First-principles data

[PET-MAD (a learned potential)] a Σ5(310) grain boundary in Mo with O in hole 3 and C for its roomy atom and O for its tight atom: segregation energy per defect = -2.12 eV, excess volume = 1.63 Å
[r²SCAN (VASP, relaxed)] substitutional Ga on Si site 4 (4 Ti and 4 Si neighbors) in layer 1 of the a-Ti0.50Si0.50/Si interface (sample 3): segregation energy from the bulk = -1.12 eV, shift of the electron barrier = 0.0286 eV, volume added by the dopant = 2.14 Å³
[r²SCAN (VASP, on a learned potential's structure)] tellurium atom moving along the As–Si⁴⁺–CH2 linkage, with arsenic in place of one oxygen atom and CH2 in place of another, in model E of amorphous SiO2 (around site 31, Si–O–Si bond angles of 120° and 120°): formation energy relative to the atom in crystalline Si = -2.15 eV, migration barrier = 3.91 eV
[r²SCAN (our DFT code, free layers: 2, k points: 12, layers: 4)] chemisorbed oxygen on Be(0001) with +4% lattice strain: O adsorption energy at 1/4 ML = -4.29 eV, O adsorption energy from 1/4 to 1/2 ML = -4.61 eV
[PET-MAD (a learned potential)] Si hopping along C(for Si³⁺)-O-Si⁴⁺ at a Si(001)/SiO2 interface, model A (across 28: Si-O-Si 167°): energy change in the hop = 4.88 eV, migration barrier = 5.60 eV
[r²SCAN (our DFT code, four layers)] oxygen on Ni(111) at +4% strain: O adsorption energy at 1/4 ML = -2.79 eV, change in work function at 1/4 ML = 0.85 eV
[PET-MAD (a learned potential, unrelaxed)] Si-site Se at the junction of amorphous Ti0.50Si0.50 with Si (wide sample no. 4, plane 1, site no. 3, local environment: 3 Ti, 3 Si): segregation energy from the bulk = -1.39 eV
[PET-MAD (a learned potential)] elementary diffusion step of Sb along Si(IV)–O–Si(IV) unit no. 20 (bridging angle 131°) of the amorphous SiO2 network, model C: energy change in the hop = 1.07 eV, migration barrier = 1.42 eV
[BEEF-vdW (Quantum ESPRESSO, free layers: 2, k points: 12, layers: 4)] oxygen on Pt(111) at -2.5% strain: O adsorption energy at 1/4 ML = -0.752 eV, O adsorption energy from 1/4 to 1/2 ML = -0.294 eV, O adsorption energy from 1/2 to 1 ML = 1.15 eV, upright O vibration at 1/4 ML = 459 cm⁻¹
[BEEF-vdW (VASP, free layers: 2, layers: 5)] O/Hf(0001): O adsorption energy at 1/4 ML = -5.96 eV, O adsorption energy from 1/4 to 1/2 ML = -5.73 eV, change in work function at 1/4 ML = -0.27 eV, upright O vibration at 1/4 ML = 426 cm⁻¹
[PET-MAD (a learned potential)] a Σ13(510) grain boundary in Mo with C in hole 1 and C in hole 2 and C for its tight atom: segregation energy per defect = -1.38 eV, boundary energy = -0.938 J/m², excess volume = 0.832 Å
[BEEF-vdW (VASP)] O2 on O-covered Co(0001) (θ_O = 1/4 ML): O2 dissociation barrier = 0.00 eV, O2 dissociative adsorption energy = -2.90 eV, work function before O2 arrives = 5.80 eV
[kinetic Monte Carlo on PET-MAD (a learned potential)] oxygen on the (110) face of tungsten after a 10-langmuir dose of O2 at 300 K: oxygen coverage = 0.73 ML
[PET-MAD (a learned potential)] Se hopping along Si²⁺-O-Si⁴⁺ at a Si(001)/SiO2 interface, model A (across 29: Si-O-Si 171°): formation energy relative to the atom in crystalline Si = 2.38 eV, migration barrier = 0.369 eV
[PET-MAD (a learned potential)] O adsorbed on monolayer Pd on Pt(111): O adsorption energy at 1/4 ML = -2.36 eV, O adsorption energy from 1/4 to 1/2 ML = -1.67 eV, O adsorption energy from 1/2 to 1 ML = -0.3 eV, upright O vibration at 1/4 ML = 474 cm⁻¹
[HSE06 (CP2K, on a learned potential's structure)] interfacial arsenic migration via the Si⁰-Si²⁺-O route in Si(110)/SiO2 (structural model A, entry 40, d_Si-Si = 2.33 Å, θ_Si-O-Si = 145°): energy change in the hop = 0.217 eV, migration barrier = 1.92 eV